Computed values

| crystal | space group | case | functional | remark | highest phonon wavenumber at q = 0 (without LO–TO splitting) [cm⁻¹] |
|---|---|---|---|---|---|
| Ge₃C | C2/m | - | PET-OMat-S (machine-learned potential) | without LO-TO splitting | 886 |
| α-CTa₂ | P3̄m1 | - | DFT (r2SCAN) | without LO-TO splitting | 650 |
| CsCl-type LaAg | - | biaxially strained by +1% in the (001) plane | PET-MAD-S 1.6 (machine-learned potential) | without LO-TO splitting | 91 |
| GaInNAs | P3m1 | - | PET-OMAD-S+D3(BJ) (machine-learned potential) | without LO-TO splitting | 614 |